tetragonal C5 Pb1 Si4 (I-4, tetragonal) was studied in HSE06@PBE, where its calculated smallest direct gap equals 3.327 eV.

monoclinic Ag1 Ba1 Na1 Se4 Sn1 (C2, monoclinic) (at 4 GPa) was studied in PBE, where its lowest optical phonon at the zone centre (negative if imaginary) equals 27.93 cm⁻¹.

trigonal Al1 As1 In1 P1 (P3m1, trigonal) was studied in PBEsol, where its lowest optical phonon at the zone centre (negative if imaginary) equals 63.82 cm⁻¹.

Mn3Co9Si (P63/mmc) was studied in PBE, where its volume equals 11.5 Å³/atom.

Within LDA, tetragonal C2 Ge1 Mn6 Zn1 (P4/mmm, tetragonal) ([001] axis strained uniaxially by +1.5%) is found to have a net moment of 0.72 μB/atom.

SnP (P-6m2) was studied in PBE+D3 (remark: doubtful: it includes the strain energy of another functional's geometry), where its energy of formation equals 0.12 eV/atom.

Within SCAN, CuAu-ordered Ga₂AsSb (remark: doubtful: so small a gap may close between the k-points) is found to have a calculated band gap of 0.07 eV. As measured, GaAs0.5Sb0.5 (alloy, F-43m) has a band gap of 0.81 eV.

Within r2SCAN, cubic Sb2 Se3 Y4 (P-43m, cubic) (constrained to the Y₄Sb₂Te₃ lattice) is found to have a mean distance to the nearest neighbour of 2.972 Å and a mean distance from the Se site to its 4 nearest neighbours of 3.034 Å.

tetragonal Ge1 Mn3 O5 (P-42₁m, tetragonal) was studied in PBE+U, where its volume equals 12.8 Å³/atom.

Within PBE, tetragonal Co2 Ga1 Sn1 (P4/mmm, tetragonal) (at 9 GPa) is found to have a change in volume of -5.353 %.

Within PBEsol, tetragonal Cu1 Pb2 Se6 W1 (I4/m, tetragonal) is found to have an energy of formation of -0.17 eV/atom.

monoclinic In1 N4 Sc3 (P2₁/m, monoclinic) was studied in PET-OMat-S+D3(BJ) (machine-learned potential), where its energy relative to the P2/m order equals -7.907 meV/atom.

monoclinic Ge1 Ni3 Pd1 Si3 (Pm, monoclinic) was studied in PW91, where its density of states within about 0.2 eV of the Fermi level equals 0.276 states/eV per atom.

Within PET-OMat-S (machine-learned potential), rhombohedral Cd4 S2 Te3 Zn1 (R3m, rhombohedral) is found to have a lowest optical phonon at the zone centre (negative if imaginary) of 21.89 cm⁻¹.

trigonal Cd1 Te2 Zn1 (P3m1, trigonal) ([11-20] axis strained uniaxially by -1%) was studied in bond-order (force field) (remark: without LO-TO splitting), where its top optical phonon equals 226 cm-1.

tetragonal lead(II) oxide (P4₂/mmc, tetragonal) was studied in PBE, where its energy of formation equals -0.76 eV/atom. When PbO (phase not stated) is measured, the formation enthalpy is -217.32 kJ/mol (298.15 K).

tetragonal O4 Pb3 Sn1 (I4mm, tetragonal) ((001) biaxial strain, ε = +1.2%) was studied in SCAN, where its hole mass (harmonic mean over directions) equals 2.864 m_e.

Within PBE, hexagonal Cr9 P5 Sr1 (P6₃/mmc, hexagonal) is found to have a largest spin moment on one atom of 0.570 μB.

TiSiO4 (Cmmm) (on the lattice of GeSiO4) was studied in HSE06, where its calculated smallest direct gap equals 2.782 eV.

Within PET-OMat-S (machine-learned potential), Hf4VN5 (R-3m) is found to have a volume of 11.2 Å³/atom.

Within PBEsol, tetragonal Ba2 O6 Sc1 Ta1 (P4/mmm, tetragonal) (P4/mmm chemical order, 67% hetero-pairs) is found to have a density of 7.166 g/cm³, a mean distance to the nearest neighbour of 2.179 Å, a lattice constant a of 5.817 Å and a lattice constant c of 4.085 Å.

orthorhombic Co1 Ru3 (Pmm2, orthorhombic) was studied in r2SCAN, where its net moment equals 0.27 μB/atom.

Within PBE, monoclinic N5 Ti3 Zr2 (C2/m, monoclinic) ([001] axis strained uniaxially by -1.2%) is found to have a lattice constant a of 10.34 Å, a lattice constant b of 3.126 Å, a lattice constant c of 7.538 Å, a density of 6.178 g/cm³, a mean distance to the nearest neighbour of 2.131 Å and a shortest distance from Zr to its first shell of neighbours of 2.198 Å.

Within PBE, cubic Fe4 La1 Sc1 (F-43m, cubic) is found to have a density of states within about 0.2 eV of the Fermi level of 1.100 states/eV per atom, a spin polarisation near the Fermi level of -24.21 % and a largest spin moment on one atom of 1.927 μB.